Within transition-state theory on optB88-vdW//r2SCAN+rVV10, the reaction [CHO2]* + Hf(NMe2)4 → NMe2* + [CHO2]Hf(NMe2)3* (Hf(NMe2)4 = tetrakis(dimethylamido)hafnium) at a full inhibitor layer of HCOOH (bound by HCOOH + OH* → CHO2* + H2O; 6.7 per nm²), less one molecule per cell, on amorphous HfO2 with 6.7×10¹⁴ OH/cm² (surface cell area 1.19 nm², p = 10 Pa) (remark: not checked against measurements; from a constrained structure, not a true saddle; one patch of a glass that a learned potential made; the product can fall back, so it assumes a further step that takes 1 s; with estimated vibrations) is found to have a base-10 logarithm of the per-site net rate in s⁻¹ at 250 °C, assuming no competing reactions of -4.2 and a base-10 logarithm of the per-site net rate in s⁻¹ at 350 °C, assuming no competing reactions of -6.9.